| Crystal | System | Method | Remark | Result |
|---|---|---|---|---|
| Si(100)-(2×1) with the dangling bond of each dimer atom saturated by H | band of the symmetric Ir-O stretch of O bonded to C and Ir (mixed with the C-C stretch of CH3 bonded to C; one mode per cell) at the reacting site after the step Si-H* + Ir(acac)3 → Si-Ir(acac)2* + Hacac, 1.2 nm² cell | rev-vdW-DF2 | not checked against measurements; the product may have lower forms | infrared intensity (per cell, field normal to the surface) 0.0 km/mol |
| bare Ir(111) | band of the skeletal bend at CH bonded to two C and Ir (mixed with the symmetric Ir-C stretch of CH bonded to two C and Ir; the 4th highest in wavenumber of 4 such; 2 modes per cell) at the reacting site after the step RuCp2 → Ru(C5H5)* + C5H5*, 1.0 nm² cell | r²SCAN+rVV10 | not checked against measurements; the product may have lower forms | infrared intensity (per cell, field normal to the surface) 0.0 km/mol |
| β-Si3N4(0001) with 6.0 NH2 and 6.0 NH per nm² | band of the N-H stretch of weakly hydrogen-bonded NH bonded to two Si (the lower in wavenumber of 2 such; one mode per cell) at the reacting site before the step N-HfCl3* + NH3 → N-HfCl2(NH2)* + HCl (earlier: HfCl4 binds at N-H and loses Cl as HCl), 1.5 nm² cell | r²SCAN+rVV10 | not checked against measurements | infrared intensity (per cell, field normal to the surface) 12 km/mol |
| α-cristobalite SiO2(101) with 4.9 single silanols per nm² | band of the rock of CH2 bonded to two C (mixed with the Si-O stretch of OH bonded to Ir and Si; bend of CH bonded to two C and Ir; the 2nd highest in wavenumber of 5 such; one mode per cell) at the reacting site after the step O-H* + Ir(EtCp)(cod) → O-Ir(cod)* + EtCpH (cod = 1,5-cyclooctadiene), 1.6 nm² cell | PBEsol | not checked against measurements; another conformer than in r2SCAN+rVV10; the product may have lower forms; rough, from few k-points | infrared intensity (per cell, summed over both in-plane directions) 1.6 km/mol |
| Si0.5Ge0.5(100)-(2×1), with one H on each dimer atom | band of the bend of GeH bonded to Ge and two Si (2 modes per cell) at the reacting site before the step Si-H* + Hf(NEtMe)4 → Si-Hf(NEtMe)3* + HNEtMe, 1.2 nm² cell | PBEsol | not checked against measurements; one random arrangement of the alloy; rough, from few k-points | infrared intensity (per cell, summed over both in-plane directions) 930 km/mol |
| bare (10-10) facet of GaN | band of the antisymmetric Ga-N stretch of N bonded to three Ga and Mo (mixed with the Ga-N stretch of N bonded to three Ga and Mo; the 2nd highest in wavenumber of 3 such; one mode per cell) at the reacting site after the step MoO2Cl2 → MoO2Cl* + Cl*, 1.0 nm² cell | PBEsol | not checked against measurements; the product may have lower forms; rough, from few k-points | infrared intensity (per cell, summed over both in-plane directions) 280 km/mol |
| amorphous InGaZnO4 with a surface OH density of 6.9 nm⁻² | band of the O-H stretch of OH bonded to Ga (one mode per cell) at the reacting site after the step O-H* + O-AlCl2* → (O)2AlCl* + HCl (earlier: AlCl3 monomer binds at O-H and loses Cl as HCl), 1.2 nm² cell | PBEsol | not checked against measurements; one small patch, and a learned potential made the glass; other bonds also changed, which the equation doesn't show; the product may have lower forms; rough, from few k-points | infrared intensity (per cell, summed over both in-plane directions) 43 km/mol |
| aminated monoclinic-phase HfO2(001) surface with 3.8 nm⁻² bridging NH2 plus 3.8 nm⁻² bridging OH | band of the O-H stretch of hydrogen-bonded OH bonded to two Hf (the lower in wavenumber of 2 such; one mode per cell) at the reacting site after the step N-H* + MoO2Cl2 → N-MoO2Cl* + HCl, 1.1 nm² cell | rev-vdW-DF2 | not checked against measurements; the product may have lower forms | infrared intensity (per cell, field normal to the surface) 1.2 km/mol |
| hydroxylated bixbyite Y2O3(111) surface with 3.1 bridging OH/nm² | band of the rock of CH3 bonded to Si (the 3rd highest in wavenumber of 3 such; one mode per cell) at the reacting site after the step O-H* + SiMe3(NMe2) → O-SiMe3* + HNMe2, 1.9 nm² cell | PBEsol | not checked against measurements; the product may have lower forms | infrared intensity (per cell, field normal to the surface) 0.0 km/mol |
| pristine Mo(110) slab | band of the umbrella of CH3 bonded to Al and Mo (one mode per cell) at the reacting site after the step AlMe3 → AlMe2* + Me*, 1.1 nm² cell | PBEsol | not checked against measurements; the product may have lower forms | infrared intensity (per cell, field normal to the surface) 0.0 km/mol |
| hydroxylated α-Al2O3(0001) slab bearing 15.3 bridging OH per square nanometer of surface | band of the antisymmetric Hf-O stretch of O bonded to two Al and Hf (mixed with the skeletal bend at Al bonded to six O; the higher in wavenumber of 2 such; one mode per cell) at the reacting site after the step O-H* + (O)2HfCl2* → (O)3HfCl* + HCl (earlier: HfCl4 binds at O-H and loses Cl as HCl, then the grafted group loses Cl as HCl to another O-H), 1.4 nm² cell | rev-vdW-DF2 | not checked against measurements; the product may have lower forms; less sure, as it couples to atoms that were held | infrared intensity (per cell, field normal to the surface) 6.0 km/mol |
| bare Ru(0001) | band of the up-and-down vibration of H bonded to three Ru (one mode per cell) at the reacting site before the step Et* + H* → C2H6 (earlier: C2H6 dissociates at a bond to H), 1.0 nm² cell | PBEsol | not checked against measurements | infrared intensity (per cell, field normal to the surface) 0.1 km/mol |
| bare Cu(111) | band of the rock of CH3 bonded to N (the 2nd highest in wavenumber of 3 such; one mode per cell) at the reacting site after the step SiMe3(NMe2) → SiMe3* + NMe2*, 0.9 nm² cell | rev-vdW-DF2 | not checked against measurements; the product may have lower forms | infrared intensity (per cell, field normal to the surface) 0.0 km/mol |
| Ge(100)-(2×1), with one H on each dimer atom | band of the C-H stretch of CH2 bonded to C and N (the higher in wavenumber of 2 such; one mode per cell) at the reacting site after the step Ge-H* + Hf(NEtMe)4 → Ge-NEtMe* + HfH(NEtMe)3, 1.3 nm² cell | PBEsol | not checked against measurements; the product may have lower forms; rough, from few k-points | infrared intensity (per cell, summed over both in-plane directions) 14 km/mol |
| W(110) bearing 0.5 ML O at threefold hollow sites in a (2×1) arrangement | band of the rock of CH3 bonded to Si (mixed with the antisymmetric Si-C stretch of CH3 bonded to Si; the 2nd highest in wavenumber of 3 such; 2 modes per cell) at the reacting site after the step SiMe3(NMe2) → SiMe3* + NMe2*, 1.1 nm² cell | rev-vdW-DF2 | not checked against measurements; the product may have lower forms | infrared intensity (per cell, field normal to the surface) 2.5 km/mol |
| pristine Co(0001) slab | band of the antisymmetric C-H stretch of CH3 bonded to C (2 modes per cell) at the reacting site after the step EtSH → SEt* + H* (EtSH dissociates at a bond to H), 0.8 nm² cell | rev-vdW-DF2 | not checked against measurements; the product may have lower forms | infrared intensity (per cell, field normal to the surface) 8.9 km/mol |
| pristine Rh(111) slab | band of the antisymmetric deformation of CH3 bonded to C (the higher in wavenumber of 2 such; 3 modes per cell) at the reacting site after the step ZnEt2 → ZnEt* + Et*, 1.0 nm² cell | r²SCAN+rVV10 | not checked against measurements; the product may have lower forms | infrared intensity (per cell, field normal to the surface) 0.5 km/mol |
| AlN(10-10) slab with a single H adsorbed on every top-layer N and a single NH2 on every top-layer Al | band of the antisymmetric Al-N stretch of NH bonded to three Al (one mode per cell) at the reacting site after the step N-H* + HfCl4 → N-HfCl3* + HCl, 0.9 nm² cell | rev-vdW-DF2 | not checked against measurements; the product may have lower forms; less sure, as it couples to atoms that were held | infrared intensity (per cell, field normal to the surface) 0.2 km/mol |